Crystal & Space group & Method & Volume [Å³/atom] \\
\hline
TaAgK2Se4 & Fddd & r²SCAN+rVV10 & 30.4 \\
VAgF7 & Imma & r²SCAN+U & 15.6 \\
MoCoCl5 & C2221 & r²SCAN+U+rVV10 & 24.2 \\
Ba4Ru3O10 & Cmce & r2SCAN meta-GGA & 14.8 \\